DFT results

PuGe (space group Pnma)
functional: DFT (LDA)
net magnetic moment: 2.8 μB/atom

In₄Pt₃Pd (space group Im-3m)
functional: BLYP
density of states within about 0.2 eV of the Fermi level: 0.369 states/eV per atom